DFT results

Task: estimate the r²SCAN result for stannite-type CoCu2SiS4.
Answer: largest spin moment on one atom 2.348 μB

Task: estimate the r²SCAN result for orthorhombic Fe2Rb2As2O7 [Imm2, No. 44].
Answer: largest spin moment on one atom 3.950 μB

Q: What does PBE give for tetragonal MnTi4As [P4/mcc, No. 124]?
A: The largest spin moment on one atom is 0.000 μB.

Q: What does PBE give for monoclinic Ga3GdO6 [C2/m, No. 12]?
A: The largest spin moment on one atom is 6.789 μB.